sapphire (alumina), La on the Al site complexed with Ca on the Al site, energetically preferred configuration in each charge state / HSE06 hybrid DFT (remark: not checked against measurements) / change in formation energy at a hydrostatic volume change of -1.5% (charge -1, Fermi level at the valence band top): 717 meV / change in formation energy at a hydrostatic volume change of +1.5% (charge -1, Fermi level at the valence band top): -702 meV / change in formation energy at -2% biaxial strain in the (001) plane (charge -1, Fermi level at the valence band top): 1974 meV / change in formation energy at +2% biaxial strain in the (001) plane (charge -1, Fermi level at the valence band top): -2079 meV / change in formation energy at -1% strain under uniaxial stress along [100] in the most favourable orientation (charge -1, Fermi level at the valence band top): 322 meV / change in formation energy at +1% strain under uniaxial stress along [100] in the most favourable orientation (charge -1, Fermi level at the valence band top): -398 meV
rhombohedral perovskite lanthanum aluminate, interstitial H atom complexed with Mg on the Al site, energetically preferred configuration in each charge state / HSE06 hybrid DFT (remark: rough, as the host's stress is far from linear; not checked against measurements) / change in formation energy at a hydrostatic volume change of -1.5% (charge 0): 190 meV / change in formation energy at a hydrostatic volume change of +1.5% (charge 0): -189 meV / change in formation energy at +2% biaxial strain in the (001) plane (charge 0): -487 meV / change in formation energy at -1% strain under uniaxial stress along [100] in the most favourable orientation (charge 0): 13 meV / change in formation energy at +1% strain under uniaxial stress along [100] in the most favourable orientation (charge 0): -64 meV